| Crystal | Symmetry | Method | Result |
|---|---|---|---|
| Ga₄Rh₅Sr₂ | Fmmm | DFT-r2SCAN | elastic stiffness constant C44 44.0 GPa; elastic stiffness constant C55 57.1 GPa; elastic stiffness constant C66 43.5 GPa |
| HfScMgS₄ | Imma | DFT-HSE06 | computed E_gap 0.00 eV |
| Zr₂Sc | C2/c | DFT-r2SCAN | bare intraband plasma frequency ħω_p 2.93 eV; lowest bare plasma energy over all polarisations 2.85 eV; ħω of the lowest plasmon 8.93 eV; negative of the ratio of the real to the imaginary part of the permittivity at 633 nm 0.07; fraction of incident sunlight absorbed by an opaque specimen 40 %; daylight transmission at 10 nm thickness 18 % |
| Nb₃Ta₃Ti | P2₁/m | DFT-r2SCAN | EFG tensor eigenvalue V_zz for Ti 0.81 ×10²¹ V/m²; Ti-site field-gradient asymmetry parameter 0.84; magnitude of C_Q(Ti) 4.86 MHz; position of the highest-frequency peak in the titanium NQR spectrum 0.963 MHz |
| ordered Rb₀.₅Na₀.₅TlBr₄ | I4̄ | DFT-HSE06 | computed minimum direct energy gap 2.57 eV; computed E_g^SOC 2.46 eV; computed smallest direct gap including spin–orbit coupling (SOC) 2.46 eV |
| Al₄In₂Y₃ | C2/m | DFT-r2SCAN | volume 22.3 A^3/atom |
| PtNiLa₂P₂ | P6̄m2 | DFT-r2SCAN | λ at the reflectance dip 440 nm; reflectivity at the dip 33 % |
| HfIn₂Br₅Cl | I4mm | r²SCAN+rVV10 | volume 30.9 A^3/atom |